Simulation summary

With DFT (r2SCAN), we obtain for an extra K atom in amorphous Al3O3N (Fermi level at mid-gap) (remark: not checked against measurements; a learned potential made the glass) a most stable charge state of 1 e.